| Formula | Space group | Case | Method | Remark | Result |
|---|---|---|---|---|---|
| Ca2BiO2(AsO4) | No. 36 | Pb_Bi | r2SCAN with HSE06 band edges | - | number of unpaired spins in charge state +1 0.00; number of unpaired spins in charge state 0 1; number of unpaired spins in charge state -1 0.00 |
| BaTaF7 | Pa-3 | Mo on Ta's site | r2SCAN with HSE06 band edges | Its formation energy is below zero at every Fermi level, so either the crystal takes up this defect in bulk, or a competing phase that would limit it isn't listed | zero-phonon line for hole capture in charge state 0 4.08 eV; lattice relaxation energy for hole capture by the 0 charge state 1.35 eV; average vibrational quantum for hole capture by a center of charge 0 58 meV; lower limit of the Huang-Rhys parameter for hole capture at q = 0 23.1; classical NMP hole-capture barrier (initial charge state 0) 1.38 eV; emission peak energy for radiative hole capture in charge state 0 2.73 eV |
| (001)-oriented AgHg2AlTe4 surface | No. 121 | terminated by half a layer of Hg over 2 Te | r2SCAN+rVV10 | - | out-of-plane displacement of outer mercury atoms (positive away from the slab centre) -1.42 angstrom |
| ScPtBi | F-43m | (110) surface, ending in ScPtBi over ScPtBi | r²SCAN | - | vacuum work function 3.9 eV |